First-principles data

According to r²SCAN+D3(BJ), In<sub>3</sub>BN<sub>4</sub> (P-43m) (remark: doubtful: it includes the strain energy of another functional's geometry) has a mixing energy relative to BN and InN in the F-43m structure of 323.1 meV per atom.
At the HSEsol level, a (11-20) film of ScInN2 (about 7 Å thick, with Y for the outermost Sc) shows a calculated energy gap of 2.1 eV.
At the DFT (PBE) level, the (1 0 0) face of CoNi<sub>2</sub>Si<sub>6</sub> (Immm) (7.6 Å thick film) (remark: doubtful) shows a near-Fermi-level density of states (DOS, window half-width ≈ 0.2 eV) of 0.244 states/eV per atom.
At the revPBE+D3(BJ) level, the (11-20) surface of SrAgAs (P63/mmc) (8.9 Å film) shows a valence band maximum below the vacuum level of 3.5 eV.
At the DFT (r2SCAN) level, B substituting for N (next to 6 Ti) in Ti2ZrCN2 (P3m1) (25% B) shows a near-Fermi-level density of states (DOS, window half-width ≈ 0.4 eV) of 0.304 states/eV per atom.
According to DFT (PBE), a neutral missing copper atom (V<sub>Cu</sub>) (next to 4 As and 6 Cu) in SrCu<sub>4</sub>As<sub>2</sub> (R-3m) (28-atom simulation cell, with respect to the elemental phases) has a formation energy of 0.0 eV.
At the PET-OMat-S (machine-learned potential) level, the (10-10) face of alpha-Li<sub>3</sub>N (18.8 Å thick film) shows a surface energy σ of 0.5 J/m2.
At the DFT (PBEsol) level, Al<sub>3</sub>As<sub>2</sub>Sb (Imm2) shows a calculated energy gap of 1.0 eV.